DFT results

bare W(110), WCl5 adsorbed on a full inhibitor layer of bis(dimethylamino)dimethylsilane (bound by SiMe2(NMe2)2 → SiC4H12N* + C2H6N*; 1.3 per nm²), less one molecule per cell,, 1.48 nm² cell, gas at 10 Pa
functional: transition-state theory on optB88-vdW//r²SCAN+rVV10
remark: not checked against measurements; with estimated vibrations
log10 of the fractional coverage of physisorbed or chemisorbed intact molecules in equilibrium with the gas at 400 °C, not counting reactions: 0.0

NH2/NH-terminated amorphous Si3N4 (4.3 NH2/nm², 4.3 NH/nm²), MoO2Cl2 adsorbed on a full inhibitor layer of dichlorodimethylsilane (bound by SiMe2Cl2 + H* → SiC2H6Cl* + HCl; 2.6 per nm²), less one molecule per cell,, 1.16 nm² surface unit cell, gas-phase pressure of 10 Pa
functional: transition-state theory on HSE06-D3(BJ)//r²SCAN+rVV10
remark: not checked against measurements; one patch of a glass that a learned potential made; the slab has a lower form; with estimated vibrations
log10 of the fractional coverage of physisorbed or chemisorbed intact molecules in equilibrium with the gas at 400 °C, not counting reactions: -3.2

amorphous SiO2 with 4.1 OH per nm², Si3H8 adsorbed, 1.45 nm² cell, gas at 10 Pa
functional: transition-state theory on r²SCAN+rVV10
remark: not checked against measurements; one patch of a glass that a learned potential made; the slab has a lower form
log10 of the fractional coverage of physisorbed or chemisorbed intact molecules in equilibrium with the gas at 250 °C, not counting reactions: -7.6

amorphous Al2O3 with 7.2 OH per nm², RuO4 adsorbed, 1.11 nm² cell, gas at 10 Pa
functional: transition-state theory on HSE06-D3(BJ)//r²SCAN+rVV10
remark: not checked against measurements; includes a surface proton's move; one patch of a glass that a learned potential made; the slab has a lower form
log10 of the fractional coverage of physisorbed or chemisorbed intact molecules in equilibrium with the gas at 250 °C, not counting reactions: -4.1

clean Ru(0001) surface, Hf(NO3)4 adsorbed on a full inhibitor layer of aniline (bound by aniline → C6H6N* + ½ H2; 1.9 per nm²), 1.57 nm² surface unit cell, gas-phase pressure of 10 Pa
functional: transition-state theory on rev-vdW-DF2//r²SCAN+rVV10
remark: not checked against measurements; with estimated vibrations
log10 of the fractional coverage of physisorbed or chemisorbed intact molecules in equilibrium with the gas at 250 °C, not counting reactions: 0.0